First-principles data

HSE06 run on MgLu2SiO6 (space group #148) (remark: doubtful) finished: reciprocal of the direction-averaged inverse hole effective mass = 0.938 m0
MS0 run on Zn2PCl2 (space group #12) (remark: doubtful: the cell isn't fully relaxed) finished: reciprocal of the direction-averaged inverse hole effective mass = 0.729 m0
r2SCAN run on CdPb2Se3 (space group #164) finished: reciprocal of the direction-averaged inverse hole effective mass = 0.388 m0
MS2 run on NaCaP (space group #216) (remark: doubtful) finished: reciprocal of the direction-averaged inverse hole effective mass = 3.166 m0
HLE17 run on MgZnSe2 (space group Pmma) (remark: doubtful) finished: reciprocal of the direction-averaged inverse hole effective mass = 0.436 m0
HISS run on La4S4TeSe (space group C2/m) finished: reciprocal of the direction-averaged inverse hole effective mass = 1.702 m0, arithmetic mean of the Voigt and Reuss shear moduli = 16.67 GPa, E_Hill = 44.96 GPa, highest Γ-point phonon frequency of the simulation cell = 299.1 cm⁻¹, Poisson's ratio (Hill) = 0.348, longitudinal sound velocity v_l (polycrystalline) = 4.097 km s⁻¹
r2SCAN run on MgCdZn3Se5 (space group #160) finished: reciprocal of the direction-averaged inverse hole effective mass = 0.429 m0
PBEsol run on CsRbKSb (space group #216) (remark: doubtful) finished: reciprocal of the direction-averaged inverse hole effective mass = 0.705 m0
r2SCAN run on ordered Fr2Se0.5S2.5 (space group #8) (remark: doubtful) finished: reciprocal of the direction-averaged inverse hole effective mass = 3.743 m0
mBEEF run on CsVOCl4 (space group C2) (remark: doubtful) finished: reciprocal of the direction-averaged inverse hole effective mass = 4.288 m0
r2SCAN run on Ag2HgSiSeTe3 (space group Cm) finished: reciprocal of the direction-averaged inverse hole effective mass = 0.190 m0, arithmetic mean of the Voigt and Reuss shear moduli = 11.25 GPa, E_Hill = 30.48 GPa, Poisson's ratio (Hill) = 0.354, longitudinal sound velocity v_l (polycrystalline) = 2.825 km s⁻¹, v_t (polycrystal) = 1.342 km s⁻¹
PBEsol run on Cd2Pb2SnS5 (space group #160) finished: reciprocal of the direction-averaged inverse hole effective mass = 0.468 m0, arithmetic mean of the Voigt and Reuss shear moduli = 27.00 GPa, E_Hill = 71.66 GPa, single-crystal elastic constant C11 = 103.2 GPa, single-crystal elastic constant C12 = 52.31 GPa
r2SCAN run on In2SeBr2Cl2 (space group #69) finished: reciprocal of the direction-averaged inverse hole effective mass = 0.451 m0, highest Γ-point phonon frequency of the simulation cell = 241.2 cm⁻¹, energy of mixing ΔE_mix (reference states: In2SeCl4 and In2SeBr4, both in space group I4/mmm) = -0.776 meV atom⁻¹
MS0 run on NbRhGe (space group #216) finished: reciprocal of the direction-averaged inverse hole effective mass = 0.435 m0
PBEsol run on Fr4BiAsSb4 (space group #42) (remark: doubtful: the gap is so narrow that the bands may be inverted) finished: reciprocal of the direction-averaged inverse hole effective mass = 0.385 m0
vdW-DF-C09 run on YNbO4 (space group #63) (remark: doubtful) finished: reciprocal of the direction-averaged inverse hole effective mass = 2.286 m0
HSE06 run on Zn2GeSiAs4 (space group #82) finished: reciprocal of the direction-averaged inverse hole effective mass = 0.184 m0
PBEsol run on KCdGaTe3 (space group #1) (remark: doubtful: the gap is so narrow that the bands may be inverted) finished: reciprocal of the direction-averaged inverse hole effective mass = 0.966 m0
AM05 run on half-Heusler ZrPdGe (space group #216) finished: reciprocal of the direction-averaged inverse hole effective mass = 0.522 m0, arithmetic mean of the Voigt and Reuss shear moduli = 59.58 GPa, E_Hill = 157.1 GPa, single-crystal elastic constant C11 = 199.8 GPa, single-crystal elastic constant C12 = 115.9 GPa
r2SCAN run on Cd3ZnSe3Te (space group P3m1) finished: reciprocal of the direction-averaged inverse hole effective mass = 0.275 m0
r2SCAN+rVV10 run on Ca4Zr3PbO12 (space group Im-3m) finished: reciprocal of the direction-averaged inverse hole effective mass = 1.286 m0
MGGAC run on Na3BiS4 (space group #217) finished: reciprocal of the direction-averaged inverse hole effective mass = 1.080 m0
r2SCAN run on B7P4Sb3 (space group #160) (remark: doubtful: the gap is so narrow that the bands may be inverted) finished: reciprocal of the direction-averaged inverse hole effective mass = 0.298 m0
vdW-DF2 run on Al2BNP2 (space group Cm) (remark: doubtful) finished: reciprocal of the direction-averaged inverse hole effective mass = 0.460 m0